{"formula": "amorphous InGaZnO4 with a low mass density of 5.53 g cm⁻³", "case": "In atom (bonded to 5 O; to 6 O without the defect; 2.57 Å from the defect) at an O vacancy holding two H (charge +2; as one H on metal and a hydroxyl; the missing O was bonded to 4 In; nearest metals In at 2.3 Å, In at 2.3 Å, In at 2.3 Å, In at 2.6 Å and Ga at 3.6 Å)", "xc": "LAK on r²SCAN geometries", "remark": "such values missed their lab check, which had only other elements; a learned potential made the glass", "¹¹⁵In C_Q [MHz]": 329}